transition-state theory on ωB97M-V//r2SCAN+rVV10 run on amorphous SiO2 with 4.1×10¹⁴ OH/cm², (benzene)(1,3-cyclohexadiene)ruthenium adsorbed on a full inhibitor layer of bis(dimethylamino)dimethylsilane (bound by SiMe2(NMe2)2 + H* → SiC4H12N* + C2H7N; 2.1 per nm²), less one molecule per cell,, 1.45 nm² periodic slab model (remark: not checked against measurements; one patch of a glass that a learned potential made; the reference layer relaxed to a lower form; the slab has a lower form; with estimated vibrations) finished: Arrhenius Ea for molecular desorption at 250 °C = 0.82 eV, log10 of the molecular desorption rate constant in s⁻¹ at 150 °C = 8.1, log10 of the molecular desorption rate constant in s⁻¹ at 250 °C = 10.0, log10 of the molecular desorption rate constant in s⁻¹ at 350 °C = 11.2